- Cu2ZrO4 (I41/a): r2SCAN+U bulk modulus 214 GPa
- Ca4 Te3 Zn2(01-13) slab (P-3m1, trigonal): r2SCAN+rVV10 work function 3.56 eV
- Sb2 Zn1 (P4_12_12, tetragonal), temperature: 600, bands: hse06, carriers: electrons, doping: 19: AMSET without the carriers' screening of phonons (r2SCAN's bands fitted to HSE06's, with spin-orbit coupling) rate at which polar phonons scatter electrons in the pure crystal at 600 K 14.3 per ps, Seebeck coefficient with 10¹⁹ electrons per cm³ at 600 K by AMSET -480 μV/K
- Ca1 Ni1 O2 (R-3m, rhombohedral): r2SCAN, quasi-harmonic to first order mean linear thermal expansion at 300 K by r2SCAN 11.5 10⁻⁶/K, mean linear thermal expansion from 300 to 1000 K by r2SCAN 13.1 10⁻⁶/K, mean Grüneisen parameter at 300 K by r2SCAN 1.70, thermal pressure coefficient at 300 K by r2SCAN 5.21 MPa/K
- Co1 Fe1 Hf2 (Fm-3m, cubic): DFT-r2SCAN calculated band gap 0.00 eV
- Cu1 F6 Si1 (P-1, triclinic): r2SCAN+U bulk modulus 43 GPa
- Al1 N1 O2 Si1 (Cc, monoclinic): DFT-HSE06 calculated band gap 5.97 eV
- MgIr8Al7 (P4/mmm): DFT-r2SCAN energy of formation -1.01 eV per atom
- Ni3Sn-type ZrNi3: DFT-r2SCAN bulk modulus 188 GPa
- Cu1 K2 S2 Se2 V1 (Fdd2, orthorhombic): DFT-r2SCAN net moment 0.00 μB per atom
- Al3 Cs3 O16 Si1 Ti4 (P-42m, tetragonal): DFT-r2SCAN shear modulus 28 GPa, Young's modulus 76 GPa
- Hf1 O6 Sn2 Ti1 (R3, rhombohedral): DFT-HSE06 calculated band gap 2.42 eV